Relaxed structures from a DFT study of the reaction Rh(acac)(cod)* → Rh(CH3C(O)CHC(CH2)O)(cod)* + H* on Rh(111) precovered with 11.4 Al per nm²

They can include metastable forms and reference structures, such as a clean host or a free molecule. Learned potentials proposed many of the starting structures, and made any amorphous part.

A slab (Al18Rh100), relaxed in rev-vdW-DF2 with the first 50 atoms held:
118
Lattice="13.4753 0 0 -6.7377 11.67 0 0 0 27.5" pbc="T T F"
Rh 0 1.556 6
Rh 2.695 1.556 6
Rh 5.39 1.556 6
Rh 8.085 1.556 6
Rh 10.78 1.556 6
Rh -1.347 3.89 6
Rh 1.348 3.89 6
Rh 4.043 3.89 6
Rh 6.738 3.89 6
Rh 9.433 3.89 6
Rh -2.695 6.224 6
Rh 0 6.224 6
Rh 2.695 6.224 6
Rh 5.39 6.224 6
Rh 8.085 6.224 6
Rh -4.043 8.558 6
Rh -1.347 8.558 6
Rh 1.348 8.558 6
Rh 4.043 8.558 6
Rh 6.738 8.558 6
Rh -5.39 10.892 6
Rh -2.695 10.892 6
Rh 0 10.892 6
Rh 2.695 10.892 6
Rh 5.39 10.892 6
Rh 1.348 0.778 8.2
Rh 4.043 0.778 8.2
Rh 6.738 0.778 8.2
Rh 9.433 0.778 8.2
Rh 12.128 0.778 8.2
Rh 0 3.112 8.2
Rh 2.695 3.112 8.2
Rh 5.39 3.112 8.2
Rh 8.085 3.112 8.2
Rh 10.78 3.112 8.2
Rh -1.347 5.446 8.2
Rh 1.348 5.446 8.2
Rh 4.043 5.446 8.2
Rh 6.738 5.446 8.2
Rh 9.433 5.446 8.2
Rh -2.695 7.78 8.2
Rh 0 7.78 8.2
Rh 2.695 7.78 8.2
Rh 5.39 7.78 8.2
Rh 8.085 7.78 8.2
Rh -4.043 10.114 8.2
Rh -1.347 10.114 8.2
Rh 1.348 10.114 8.2
Rh 4.043 10.114 8.2
Rh 6.738 10.114 8.2
Rh 4.046 2.333 10.348
Rh -5.387 9.333 10.348
Rh -4.04 11.668 10.342
Rh 5.392 -0.001 10.374
Rh 8.084 -0.001 10.362
Rh 1.347 2.341 10.372
Rh 6.737 2.332 10.376
Rh 9.429 2.334 10.353
Rh 12.122 2.338 10.386
Rh -2.697 4.671 10.353
Rh 0.008 4.661 10.359
Rh 2.699 4.666 10.356
Rh 5.395 4.667 10.362
Rh 8.082 4.67 10.364
Rh -4.041 7.003 10.376
Rh -1.347 7.004 10.362
Rh 1.339 7.006 10.353
Rh 4.051 6.997 10.368
Rh 6.741 6.999 10.362
Rh -2.694 9.335 10.374
Rh 0.003 9.334 10.381
Rh 2.687 9.341 10.353
Rh 5.395 9.334 10.356
Rh 4.053 11.666 10.359
Rh 6.731 11.667 10.371
Rh 2.674 1.552 12.566
Rh 8.088 1.575 12.594
Rh 10.761 1.558 12.617
Rh -1.358 3.906 12.62
Rh 1.35 3.898 12.613
Rh 4.039 3.912 12.572
Rh 6.725 3.91 12.626
Rh 9.436 3.888 12.567
Rh -2.709 6.212 12.595
Rh 0.003 6.194 12.594
Rh 2.699 6.208 12.559
Rh 8.062 6.226 12.626
Rh 1.373 8.544 12.648
Rh 6.717 8.55 12.574
Rh -1.357 8.552 12.636
Rh 4.059 8.563 12.56
Rh -5.397 10.912 12.564
Rh -2.719 10.905 12.588
Rh 0.001 10.903 12.636
Rh 2.723 10.905 12.593
Rh 5.385 10.886 12.615
Rh -0.004 1.558 12.672
Rh 5.354 1.583 12.66
Rh 5.386 6.227 12.662
Rh -4.084 8.575 12.66
Al 5.283 0.043 14.61
Al 8.274 0.107 14.576
Al 1.479 0.698 14.593
Al 11.99 0.652 14.585
Al 6.736 2.383 14.609
Al 3.675 2.542 14.583
Al 10.675 3.171 14.562
Al 0.044 3.291 14.584
Al 8.123 4.647 14.576
Al 3.95 5.389 14.577
Al -1.346 6.787 14.578
Al 1.426 6.755 14.575
Al 9.389 6.98 14.61
Al 5.393 7.886 14.578
Al 0.057 9.304 14.615
Al -2.784 9.406 14.61
Al 2.953 9.396 14.576
Al 7.725 9.552 14.583
